orthorhombic Ba3Sr2Pt (Immm, orthorhombic)
functional: r2SCAN
electronic density of states near the Fermi level (within about 0.2 eV): 0.964 states/eV per atom

Ru5Rh (R32), (10-10) surface, 8.1 Å film
functional: HISS
electronic density of states near the Fermi level (within about 0.2 eV): 0.817 states/eV per atom